When vacancy-mediated bismuth diffusion in HfB2 (hafnium boride) [P6/mmm] (on the Hf sublattice, in a pair with one Hf vacancy) is calculated with optB86b-vdW on r2SCAN geometries (remark: not checked against measurements; an upper bound; activation energies built on it missed their lab check), the Em in the (001) plane is 5.81 eV, the upper bound on the migration barrier for three-dimensional diffusion is 8.82 eV and the highest saddle-point energy for solute jumps, relative to the most stable solute–vacancy pair is 1.26 eV.
When vacancy-mediated cobalt diffusion in TiSi2 (titanium silicide) [Cmcm] (on the Si site, paired with a V_Si, axes a < c < b) is calculated with PBEsol on r2SCAN geometries (remark: not checked against measurements; activation energies built on it missed their lab check), the Em in the (010) plane is 1.26 eV, the upper bound on the migration barrier for three-dimensional diffusion is 2.53 eV and the highest saddle-point energy for solute jumps, relative to the most stable solute–vacancy pair is 1.26 eV.
When vacancy-mediated diffusion of substitutional Ru paired with a vacancy on the Ni sublattice along the Σ3 (111)[1-10] symmetric tilt boundary of CsCl-type NiAl is calculated with r²SCAN (remark: not checked against measurements; a lower path may exist), the energy barrier to migration along [1-10] is 3.26 eV, the energy barrier to migration along [11-2] is 3.26 eV, the lowest-direction migration energy relative to bulk is -0.27 eV and the migration barrier in the easiest direction minus the bulk's, plus the segregation energy is -0.62 eV.
When diffusion of the pair of substitutional S and a vacancy on Rh sites along the Σ5 (310)[001] symmetric tilt grain boundary in CsCl-type RhAl is calculated with r²SCAN (remark: not checked against measurements), the energy barrier to migration along [001] is 2.07 eV.